Simulation summary

Formula  Method  Interfacial work of separation [J/m²]  θ_c [deg]  Equilibrium interface separation d_eq [Å]
TaN-terminated Ta2N (−12−11)/Sn (100) interface  r2SCAN+rVV10  2.33  0  2.34